step from cyclo[C(C(CH3)2)CHCHC(CH3)CHCH]* and O* (initial state) to cyclo[C(C(CH2)(CH3))CHCHC(CH3)CHCH]* and OH* (final state) on the Ru(0001) facet by harmonic transition-state theory on rev-vdW-DF2 (remark: this method missed its lab check on barriers) → log10 k_fwd (s⁻¹ per site, unit coverages) at 200 °C -1.9, log10 k_fwd (s⁻¹ per site, unit coverages) at 300 °C 0.7, log10 k_fwd (s⁻¹ per site, unit coverages) at 400 °C 2.5, log10(k_rev/s⁻¹) at 300 °C, per site at unit coverages 2.1